Computed values

Compound; Symmetry; Functional; Volume [Å³ per atom]
NaLiSe; #62; r2SCAN; 19.4